First-principles data

1. PbZnTe2 (P4/mmm): SCAN DOS within ~0.2 eV of E_F 0.272 states/eV per atom, average v_F 6.367 10⁵ m/s
2. Cu2Co3PtAl2 (Pmmm), on the lattice of Ir2Co3PtAl2: PBEsol+DMFT largest screened d-shell local moment in the paramagnetic phase 1.375 Bohr magnetons, largest instantaneous d-shell moment m_inst 1.752 Bohr magnetons, quasiparticle mass enhancement factor m*/m_b 3.503
3. C22H10Cl4N2 (P-1), at 3 GPa: BEEF-vdW (remark: doubtful) harmonic average of the effective mass of holes over crystal directions 2.483 m₀
4. Ga3BN3P (Cm): DFT-PBEsol DOS within ~0.2 eV of E_F 0.047 states/eV per atom
5. GaB3N4 (Imm2): rev-vdW-DF2 mean atomic volume 10.5 Å3/atom
6. C10H6As4S4 (Fmmm): r²SCAN+D3(BJ) mean atomic volume 16.5 Å3/atom
7. CuNi2In (I-4m2), on the lattice of PtNi2In: optB86b-vdW+SOC magnetic moment 0.00 μB per atom
8. Sc5SiTe4 (I4/m), +1.5% biaxial strain in the (001) plane: r²SCAN+D3(BJ)-ATM+SOC theoretical band gap 0.00 eV
9. TiMo2Cu (P4mm): DFT-HSE06 DOS within ~0.2 eV of E_F 0.658 states/eV per atom
10. Pd6Se (R-3m): DFT-PBEsol (remark: without LO-TO splitting) highest phonon wavenumber at q = 0 (without LO–TO splitting) 229 cm⁻¹
11. AtBr2Cl (Cmc21): r²SCAN+D3(BJ) unit-cell edge length a 6.798 angstrom, unit cell dimension b 10.07 angstrom, c-axis length 7.998 angstrom, mass per unit volume 4.916 g/cm^3, avg. NN distance r_NN 2.627 angstrom
12. CrFCl2 (Immm), -1% biaxial strain in the (001) plane: vdW-DF-C09 mean atomic volume 17.4 Å3/atom